DFT results

Crystal  Functional  Largest C-F bond length inside the adsorbate [angstrom]
SiOC(CF3)(CHC(CF3)(O)) on Rh(211)  rev-vdW-DF2  1.36